First-principles data

crystal	space group	case	functional	density of states within about 0.4 eV of the Fermi energy [states/eV per atom]	spin polarization P close to the Fermi level [%]	maximum spin magnetic moment on a single atom [μB]
CrRhPt14	P4/mmm	neutral Pt vacancy (site 1 of 5), 32-atom cell	GGA-PBEsol	1.387	13.25	2.353